{"formula": "a-InGaZnO4 (low density, 4.75 g/cc)", "case": "O atom (bonded to 1 In, 1 Ga and 1 Zn; 3.67 Å from the defect) at interstitial H (charge +1; as a hydroxyl; nearest metals Zn at 2.4 Å, In at 2.5 Å, Zn at 2.6 Å, Ga at 3.3 Å and Ga at 3.7 Å)", "xc": "LAK on r2SCAN geometries", "remark": "such values missed their lab check; a learned potential made the glass", "¹⁷O NMR quadrupolar coupling parameter C_Q [MHz]": 5.05}